DFT results

compound & space group & case & theory & result \\
\hline
Cu6TaNbSe8 & F-43m & (100) surface & r²SCAN & ionization potential (IP) 4.72 eV \\
ZnB2C8N8 & P-3m1 & - & r2SCAN+rVV10 & net magnetic moment μ 0.00 μ_B/atom \\
lanthanum tin selenide La12Sn5Se28 & P1 & (011) face & r2SCAN+rVV10 & surface energy σ 0.68 J m-2 \\
Sr-Mg-Cu compound SrMgCu10 & Pmmm & - & r²SCAN & shear elastic modulus 43 GPa; Young's modulus of elasticity 114 GPa \\